## a single Nb adatom at a close-packed step of V(110)
transition-state theory on PBEsol results
remark: the same calculation in r2SCAN+rVV10 missed its lab check on barriers
intralayer hop rate per path on the terrace, 25 °C: 8.5e+09 s⁻¹
intralayer hop rate per path on the terrace, 100 °C: 2.5e+10 s⁻¹
intralayer hop rate per path on the terrace, 250 °C: 8.8e+10 s⁻¹

## Ni adatom at a close-packed Cu(100) step
transition-state theory on RPBE with r2SCAN+rVV10's prefactor results
remark: the same calculation in r2SCAN+rVV10 missed its lab check on barriers
intralayer hop rate per path on the terrace, 25 °C: 1.8 s⁻¹
intralayer hop rate per path on the terrace, 100 °C: 550 s⁻¹
intralayer hop rate per path on the terrace, 250 °C: 370000 s⁻¹
intralayer hop rate per path on the terrace, 400 °C: 1.4e+07 s⁻¹

## adsorbed Bi monomer at a type-B step (triangular microfacet) on Au(111)
transition-state theory on r2SCAN+rVV10 results
remark: this method missed its lab check on barriers
intralayer hop rate per path on the terrace, 25 °C: 3e+10 s⁻¹
intralayer hop rate per path on the terrace, 100 °C: 6.8e+10 s⁻¹

## adsorbed Zn monomer at a type-B step (triangular microfacet) on Pd(111)
transition-state theory on RPBE with PBEsol's prefactor results
remark: the same calculation in r2SCAN+rVV10 missed its lab check on barriers; the slab's magnetism may be an artefact
intralayer hop rate per path on the terrace, 25 °C: 3.3e+10 s⁻¹
intralayer hop rate per path on the terrace, 100 °C: 7.6e+10 s⁻¹

## adsorbed Sb monomer at a type-B step (triangular microfacet) on Rh(111)
transition-state theory on RPBE with PBEsol's prefactor results
remark: the same calculation in r2SCAN+rVV10 missed its lab check on barriers
intralayer hop rate per path on the terrace, 25 °C: 3.3e+08 s⁻¹
intralayer hop rate per path on the terrace, 100 °C: 1.9e+09 s⁻¹
intralayer hop rate per path on the terrace, 250 °C: 1.4e+10 s⁻¹
intralayer hop rate per path on the terrace, 400 °C: 4.3e+10 s⁻¹

## single nickel adatom at an A-type step, with its square microfacet, on Hf(0001)
transition-state theory on PBEsol results
remark: the same calculation in r2SCAN+rVV10 missed its lab check on barriers
intralayer hop rate per path on the terrace, 25 °C: 1.9e+07 s⁻¹
intralayer hop rate per path on the terrace, 100 °C: 2.1e+08 s⁻¹
intralayer hop rate per path on the terrace, 250 °C: 3.3e+09 s⁻¹
intralayer hop rate per path on the terrace, 400 °C: 1.5e+10 s⁻¹